Within DFT-r2SCAN, Fe17Gd2N3 [R-3m, No. 166] is found to have an average partial charge on gadolinium by Bader partitioning of 1.64 e, an average partial charge on iron by Bader partitioning of 0.07 e and an average partial charge on nitrogen by Bader partitioning of -1.51 e. AlZn3Y2 [Cm, No. 8] was studied in DFT-r2SCAN, where its average partial charge on yttrium by Bader partitioning equals 1.58 e, its average partial charge on zinc by Bader partitioning equals -1.02 e and its average partial charge on aluminum by Bader partitioning equals -0.11 e. Within DFT-r2SCAN, ordered Ta0.5Nb0.5Au [Cmm2, No. 35] is found to have an average partial charge on tantalum by Bader partitioning of 0.47 e, an average partial charge on niobium by Bader partitioning of 0.58 e and an average partial charge on gold by Bader partitioning of -0.53 e. Sc3Ni2CuZn3 [P-62m] was studied in DFT-r2SCAN, where its average partial charge on scandium by Bader partitioning equals 1.54 e, its average partial charge on nickel by Bader partitioning equals -1.31 e, its average partial charge on copper by Bader partitioning equals -0.69 e and its average partial charge on zinc by Bader partitioning equals -0.43 e. Cs2TeF6 [P63mc, No. 186] was studied in DFT-r2SCAN, where its average partial charge on cesium by Bader partitioning equals 0.94 e, its average partial charge on tellurium by Bader partitioning equals 2.73 e and its average partial charge on fluorine by Bader partitioning equals -0.77 e. Within r2SCAN+rVV10, U2PaK3As6 [C2/m, No. 12] is found to have an average partial charge on potassium by Bader partitioning of 0.77 e, an average partial charge on protactinium by Bader partitioning of 1.90 e, an average partial charge on uranium by Bader partitioning of 1.75 e and an average partial charge on arsenic by Bader partitioning of -1.29 e. Within DFT-r2SCAN, ZnFr2Ge [Cmcm, No. 63] is found to have an average partial charge on francium by Bader partitioning of 0.65 e, an average partial charge on zinc by Bader partitioning of -0.17 e and an average partial charge on germanium by Bader partitioning of -1.13 e. Within r2SCAN+rVV10, KRbGeI4 [I4mm, No. 107] is found to have an average partial charge on rubidium by Bader partitioning of 0.85 e, an average partial charge on potassium by Bader partitioning of 0.87 e, an average partial charge on germanium by Bader partitioning of 0.73 e and an average partial charge on iodine by Bader partitioning of -0.61 e. Ba2SnBr [C2/m] was studied in r2SCAN+rVV10, where its average partial charge on barium by Bader partitioning equals 1.26 e, its average partial charge on tin by Bader partitioning equals -1.62 e and its average partial charge on bromine by Bader partitioning equals -0.89 e. Within DFT-r2SCAN, Al2Ga4Zn3 [P3m1, No. 156] is found to have an average partial charge on zinc by Bader partitioning of -0.08 e, an average partial charge on gallium by Bader partitioning of -0.08 e and an average partial charge on aluminum by Bader partitioning of 0.27 e. Ga2Cu5Ca [Immm, No. 71] was studied in DFT-r2SCAN, where its average partial charge on calcium by Bader partitioning equals 1.39 e, its average partial charge on copper by Bader partitioning equals -0.24 e and its average partial charge on gallium by Bader partitioning equals -0.10 e. Co3Hf7 [P63mc, No. 186] was studied in DFT-r2SCAN, where its average partial charge on hafnium by Bader partitioning equals 0.93 e and its average partial charge on cobalt by Bader partitioning equals -2.17 e. PbLiKS2 [C2/m, No. 12] was studied in r2SCAN+rVV10, where its average partial charge on potassium by Bader partitioning equals 0.81 e, its average partial charge on lithium by Bader partitioning equals 0.87 e, its average partial charge on lead by Bader partitioning equals 0.89 e and its average partial charge on sulfur by Bader partitioning equals -1.28 e. ZnRh14Fe [Amm2, No. 38] was studied in DFT-r2SCAN, where its average partial charge on iron by Bader partitioning equals 0.73 e, its average partial charge on rhodium by Bader partitioning equals -0.09 e and its average partial charge on zinc by Bader partitioning equals 0.47 e. ScB3O6 [C2, No. 5] was studied in DFT-r2SCAN, where its average partial charge on scandium by Bader partitioning equals 2.18 e, its average partial charge on boron by Bader partitioning equals 2.43 e and its average partial charge on oxygen by Bader partitioning equals -1.58 e. Within DFT-r2SCAN, Ba3LaTa2O9 [P-3m1] is found to have an average partial charge on barium by Bader partitioning of 1.57 e, an average partial charge on lanthanum by Bader partitioning of 2.03 e, an average partial charge on tantalum by Bader partitioning of 2.83 e and an average partial charge on oxygen by Bader partitioning of -1.38 e. Within DFT-r2SCAN, PdAcSi3 [I4mm, No. 107] is found to have an average partial charge on actinium by Bader partitioning of 1.73 e, an average partial charge on palladium by Bader partitioning of -1.08 e and an average partial charge on silicon by Bader partitioning of -0.21 e. Within DFT-r2SCAN, NiTaSr2S5 [P21, No. 4] is found to have an average partial charge on strontium by Bader partitioning of 1.53 e, an average partial charge on nickel by Bader partitioning of 0.54 e, an average partial charge on tantalum by Bader partitioning of 2.08 e and an average partial charge on sulfur by Bader partitioning of -1.13 e. Sr2CaAs2 [Ibam] was studied in r2SCAN+rVV10, where its average partial charge on strontium by Bader partitioning equals 1.42 e, its average partial charge on calcium by Bader partitioning equals 1.33 e and its average partial charge on arsenic by Bader partitioning equals -2.08 e. RuPdBaO6 [P312, No. 149] was studied in DFT-r2SCAN, where its average partial charge on barium by Bader partitioning equals 1.71 e, its average partial charge on palladium by Bader partitioning equals 1.56 e, its average partial charge on ruthenium by Bader partitioning equals 2.21 e and its average partial charge on oxygen by Bader partitioning equals -0.91 e. Ba12CaAg6 [Im-3] was studied in DFT-r2SCAN, where its average partial charge on barium by Bader partitioning equals 0.84 e, its average partial charge on calcium by Bader partitioning equals -1.39 e and its average partial charge on silver by Bader partitioning equals -1.36 e. Cu4PtLa [P-6m2, No. 187] was studied in DFT-r2SCAN, where its average partial charge on lanthanum by Bader partitioning equals 1.55 e, its average partial charge on platinum by Bader partitioning equals -1.07 e and its average partial charge on copper by Bader partitioning equals -0.12 e. Fe3Ni [P4/mmm] was studied in DFT-r2SCAN, where its average partial charge on iron by Bader partitioning equals 0.11 e and its average partial charge on nickel by Bader partitioning equals -0.34 e. Within r2SCAN+rVV10, ordered Ba0.5Ca0.5Te [Pmmn, No. 59] is found to have an average partial charge on barium by Bader partitioning of 1.39 e, an average partial charge on calcium by Bader partitioning of 1.50 e and an average partial charge on tellurium by Bader partitioning of -1.44 e. Within DFT-r2SCAN, Pd7Ru [Fm-3m, No. 225] is found to have an average partial charge on ruthenium by Bader partitioning of 0.40 e and an average partial charge on palladium by Bader partitioning of -0.06 e. Within DFT-r2SCAN, Sn11La5 [Immm, No. 71] is found to have an average partial charge on lanthanum by Bader partitioning of 1.36 e and an average partial charge on tin by Bader partitioning of -0.62 e. NdPS [Pnma, No. 62] was studied in DFT-r2SCAN, where its average partial charge on neodymium by Bader partitioning equals 1.87 e, its average partial charge on phosphorus by Bader partitioning equals -0.56 e and its average partial charge on sulfur by Bader partitioning equals -1.30 e. Within DFT-r2SCAN, ScLaS2 [R3m, No. 160] is found to have an average partial charge on lanthanum by Bader partitioning of 1.29 e, an average partial charge on scandium by Bader partitioning of 1.70 e and an average partial charge on sulfur by Bader partitioning of -1.50 e. NdBC [P212121, No. 19] was studied in DFT-r2SCAN, where its average partial charge on neodymium by Bader partitioning equals 1.59 e, its average partial charge on boron by Bader partitioning equals 0.84 e and its average partial charge on carbon by Bader partitioning equals -2.43 e. Ba2NBr [R-3m, No. 166] was studied in r2SCAN+rVV10, where its average partial charge on barium by Bader partitioning equals 1.34 e, its average partial charge on nitrogen by Bader partitioning equals -1.86 e and its average partial charge on bromine by Bader partitioning equals -0.82 e. Y5BiSe4 [C2/m] was studied in r2SCAN+rVV10, where its average partial charge on yttrium by Bader partitioning equals 1.68 e, its average partial charge on bismuth by Bader partitioning equals -1.74 e and its average partial charge on selenium by Bader partitioning equals -1.67 e. Within DFT-r2SCAN, Ir3CoY2Si4 [P-4m2, No. 115] is found to have an average partial charge on yttrium by Bader partitioning of 1.81 e, an average partial charge on cobalt by Bader partitioning of -0.30 e, an average partial charge on iridium by Bader partitioning of -2.40 e and an average partial charge on silicon by Bader partitioning of 0.97 e.